With MACE-MPA-0 (machine-learned potential), we obtain for Pb7Sn2 [P-31m] a V/N of 30.7 Å³ per atom.